DFT results

With rev-vdW-DF2, we obtain for the band of the C-C stretch of CH3 bonded to C (mixed with the rock of CH3 bonded to C; skeletal bend at S bonded to C and two Hf; the higher in wavenumber of 2 such; one mode per cell) at the reacting site after the step OH* + EtSH → SEt* + H2O on hydroxylated m-HfO2(-111) with 2.3 terminal and 2.3 bridging OH groups per nm² (lateral cell size 1.3 nm²) (remark: not checked against measurements; the product may have lower forms) an infrared intensity (per cell, field normal to the surface) of 0.4 km/mol.
With r2SCAN+rVV10, we obtain for perovskite (KTaO3)_8 containing 2 substitutional Na at K positions (one special quasirandom structure, stress-free, space group P4/mmm) (remark: not checked against measurements; its symmetry isn't settled) a share of O in the valence band edge of 1 and a share of Ta in the conduction band edge of 0.95.
With LAK on r2SCAN geometries, we obtain for a Ga atom (bonded to 4 O; 3.77 Å from the defect) at interstitial H (charge -1; as H on metal; nearest metals Zn at 1.7 Å, Zn at 2.0 Å, Zn at 2.4 Å, Zn at 2.5 Å and Zn at 2.9 Å) in amorphous Ga-Zn oxide (Ga:Zn = 1:5) (remark: such values missed their lab check; a learned potential made the glass; usually not the lowest form at this charge; the sign means little, as η is near 1) a quadrupole coupling C_Q of ⁷¹Ga of -12.0 MHz.
With ωB97M-V/SMD//B3LYP-D4, we obtain for Si–O bond cleavage in Si(OH)3-OAl(OH)2(H2O) (aluminum silicate cluster model) by HF with H3O⁺ in aqueous solution (3 extra explicit H2O, [preassociated etchant] = 1 M, associative mechanism) (remark: this method missed its lab check; includes the metal's uptake of water; the metal may hold too few waters; forms with a further bridge, which can be much lower, were left out) a Gibbs energy of the reactant complex relative to the separated reactants (25 °C) of -69.2 kJ/mol, a Gibbs energy of the first transition state relative to the separated reactants (Si-F forms, 25 °C) of -19.4 kJ/mol, a Gibbs energy of the first intermediate relative to the separated reactants (adduct, 25 °C) of -28.9 kJ/mol, a Gibbs energy of the second transition state relative to the separated reactants (2 H transfers, 25 °C) of -10.5 kJ/mol, a Gibbs energy of the second intermediate relative to the separated reactants (adduct, 25 °C) of -52.4 kJ/mol and a Gibbs energy of the third transition state relative to the separated reactants (Si-O breaks, 25 °C) of -22.9 kJ/mol.
With r2SCAN+rVV10//rev-vdW-DF2, we obtain for the Ru(acac)3* → Ru(acac)2* + acac* step on ruthenium (10-15) bearing 5.9 adsorbed CO per nm² (1.69 nm² cell, acac: acetylacetonate) (remark: the same calculation in rev-vdW-DF2 missed its lab check on clean surfaces' barriers) an activation barrier from the adsorbed reactant of 0.42 eV and an energy of the transition state less that on the clean surface, both relative to the gas of 0.99 eV.
Calculations on a Si atom (in C4H12NSi; bonded to 2 H and N, and to Ge of the surface) of the adsorbed product of the step Ge-H* + SiH2(NEt2)2 → Ge-SiH2(NEt2)* + HNEt2 on H-terminated Ge(100)-(2×1) (one H per dimer atom) (adsorbate coverage of 0.78 per nm²) with PBEsol ΔSCF on r2SCAN+rVV10 geometries (remark: its lab check passed, but had no case like this; the product may have lower forms) yield a core-level Si 2p3/2 binding energy (from the vacuum level of the adsorbate-free surface, calibrated to one measured line) of 104.91 eV.
Calculations on NH2 on GaN(10-10) where each outermost Ga holds one OH and each outermost N holds one H (molecular adsorption, coverage 1.01 nm⁻²) with ωB97M-V//r2SCAN+rVV10 (remark: not checked against measurements) yield an adsorption energy (negative if bound) of -0.46 eV.
Calculations on Pt_Ga in β-Ga2O3 (charge -1, on the Ga site with 6 O at 1.94 to 2.07 Å, atom: O with 2 Ga at 1.79 to 1.86 Å, 2.7 Å from the defect) with r2SCAN ΔSCF (remark: such values missed their lab check) yield a core-level O 1s binding-energy shift (relative to the same site in the perfect crystal) of -1.73 eV, a core-level O 1s binding-energy shift (relative to the mean over O's sites in the perfect crystal) of -1.96 eV, an initial-state part of the O 1s shift (relative to the same site in the perfect crystal) of -1.46 eV and a final-state (screening) part of the O 1s shift (relative to the same site in the perfect crystal) of -0.27 eV.
Calculations on rutile GeO2 (P42/mnm) with W on 6.25% of the Ge sites (2.2×10²¹ cm⁻³) (periodic array of neutral dopants, at the undoped r2SCAN lattice, site symmetry mmm, no spin-orbit coupling) with TASK on r2SCAN geometries (remark: not checked against measurements; another form is close in energy, and other methods may prefer it) yield a calculated mean energy of the lowest majority-spin impurity band in the gap (above the valence band edge) of 1.99 eV, a calculated bottom of the lowest majority-spin impurity band in the gap (above the valence band edge) of 1.87 eV, a calculated top of the lowest majority-spin impurity band in the gap (above the valence band edge) of 2.06 eV, a filling of the lowest majority-spin impurity band in the gap of 100 %, a share on W of the lowest majority-spin impurity band in the gap of 78 % and a share on W's neighbors of the lowest majority-spin impurity band in the gap of 7 %.
With HSE06//r2SCAN+rVV10, we obtain for initially bare 4H-SiC(11-20), after adsorbing 22.4 F per nm² (1.07 nm² cell) (remark: a rebuilt layer, which a real surface needn't reach; r2SCAN+rVV10 missed its lab check on level shifts) a shift of the vacuum level from the unmodified surface (against the potential deep in the slab) of 1.78 eV.
Calculations on vapor-phase GeH2 insertion into a bond of GeCl4 producing GeH2ClGeCl3 with transition-state theory with Eckart tunneling on ωB97M-V//ωB97X-D3(BJ) (remark: this method missed its lab check on rates; overstated, as the saddle lies below the reactants; may be far slower at low pressure) yield a log10 of the rate constant in cm³ molecule⁻¹ s⁻¹ (100 °C, high-pressure limit) of -13.4, a log10 of the rate constant in cm³ molecule⁻¹ s⁻¹ (200 °C, high-pressure limit) of -13.4, a log10 of the rate constant in cm³ molecule⁻¹ s⁻¹ (300 °C, high-pressure limit) of -13.4 and a log10 of the rate constant in cm³ molecule⁻¹ s⁻¹ (400 °C, high-pressure limit) of -13.4.
With ωB97M-V/SMD//B3LYP-D4, we obtain for the fourth transition state (TS4) of HF2⁻ attack on the Si-N bond of the silicon nitride model cluster Si(NH2)2F-NHSiH3 in water (6 further explicit waters, etchant at 1 mol/L, associative path; at this point: 2 H transfers) a Si-N Wiberg bond order (bond to the leaving group) of 0.46, an intrinsic atomic orbital charge on the central Si of 1.84 e and an intrinsic atomic orbital charge on the leaving N of -0.94 e.
With r2SCAN ΔSCF on r2SCAN+rVV10 geometries, we obtain for a surface Ir atom (bonded to 9 Ir, and to Ir of the adsorbate; 1.2 Å below the adsorbate-free surface's top heavy atom; one of 3 alike) beside intact adsorbed (1,3-cyclohexadiene)(methylcyclopentadienyl)iridium on p(2×2)-O/Ir(111) (0.25 ML, fcc hollow) (adsorbate coverage of 0.98 per nm²) (remark: its lab check passed, but had no case like this; partly dissociated, with a bond stretched by over 18%; a bond of the surface opens) a core-level Ir 4f7/2 binding energy (from the Fermi level, calibrated to one measured line) of 60.51 eV, a core-level Ir 4f7/2 binding-energy shift (relative to the substrate's own line) of -0.30 eV, an initial-state part of the Ir 4f7/2 shift (relative to the substrate's own line) of -0.36 eV and a final-state (screening) part of the Ir 4f7/2 shift (relative to the substrate's own line) of 0.06 eV.
Calculations on the reaction B-O-H* + Sn(NMe2)4 → B-O-Sn(NMe2)3* + HNMe2 (next cycle's ligand exchange; following O-H* + BCl3 → O-BCl2* + HCl and then O-BCl2* + H2O → O-BCl(OH)* + HCl and then O-BCl(OH)* + H2O → O-B(OH)2* + HCl; the grafted B is bonded to one O of the surface) on α-cristobalite SiO2(101) with 4.9 single silanols per nm² (1.63 nm² cell) with r2SCAN+rVV10 (remark: this method missed its lab check on barriers; a lower path may exist) yield an activation barrier (from the adsorbed state) of 0.38 eV, a transition-state energy (relative to the separated reactants) of -1.17 eV, a reverse barrier (from the adsorbed products) of 1.11 eV and an overall barrier (largest rise from any state to a later one, desorption included) of 1.59 eV.
With ωB97M-V/SMD//B3LYP-D4 with no outer waters and a literature proton hydration energy, we obtain for the aqueous equilibrium [Ru(OH)4(H2O)2] + NO3⁻ + H⁺ ⇌ [Ru(NO3)(OH)3(H2O)2] + H2O (ligand, in any protonation state: nitrate) (remark: not checked against measurements, and ωB97M-V/SMD's mean absolute error on binding constants is 9.3 log units) a log10 of the equilibrium constant at 25 °C of 2.8 and a standard Gibbs energy of reaction at 25 °C of -16.0 kJ/mol.
Calculations on Sc on Mg's site next to a vacancy of Mg in MgO (Fm-3m) (charge 0, spin 1/2, about Cs symmetry, nucleus: O with 6 Mg at 2.08 to 2.14 Å, 2.93 Å from the atom with the most spin) with DFT-HSE06 (remark: HSE06, which gave the structure, may spread the hole too far) yield a principal ¹⁷O hyperfine value (smallest in size) of 3.03 MHz, a principal ¹⁷O hyperfine value (middle in size) of 3.06 MHz, a principal ¹⁷O hyperfine value (largest in size) of -13.3 MHz and a core-polarization part of the isotropic ¹⁷O hyperfine coupling of 4.40 MHz.